DFT results

We ran r²SCAN on an O atom (bonded to 3 Ga; to 3 Ga and 1 Zn without the defect; 3.75 Å from the defect) at interstitial H (charge -1; as H on metal; nearest metals In at 1.9 Å, In at 1.9 Å, Ga at 3.2 Å, Ga at 3.2 Å and Zn at 3.3 Å) in InGaZnO₄ (amorphous, low density, 4.75 g/cm³) (remark: not checked against measurements; a learned potential made the glass; usually not the lowest form at this charge; includes a lasting rearrangement of the glass; without the cell's charged background, about 0.2 eV higher per unit of positive charge; with the core hole its sign may differ) and found that its O 1s binding energy shift in the initial-state approximation, relative to the O mean in the pristine film is 0.52 eV and its initial-state ΔBE(O 1s) vs. the same atom without the defect is -0.74 eV.